Computed values

Mg2Rh4H11 [No. 139] | r2SCAN | crystal density 5.16 g cm⁻³ | cohesive energy per atom 3.13 eV per atom | Fermi-level density of states 0.23 per eV per atom
alpha-LaB3O6 | r2SCAN | crystal density 4.20 g cm⁻³ | energy above the convex hull of competing phases 2 meV atom⁻¹ | cohesive energy per atom 6.93 eV per atom [experimental value: density 4.2 g/cm³ (single crystal, X-ray density, X-ray diffraction)]
SrZnSn [P63/mmc] | r2SCAN | crystal density 5.29 g cm⁻³ | cohesive energy per atom 2.78 eV per atom | Fermi-level density of states 0.244 per eV per atom
Ti3Nb6Se [Cmcm] | r2SCAN | crystal density 7.40 g cm⁻³ | energy above the convex hull of competing phases 43 meV atom⁻¹ | cohesive energy per atom 5.75 eV per atom | Fermi-level density of states 1.11 per eV per atom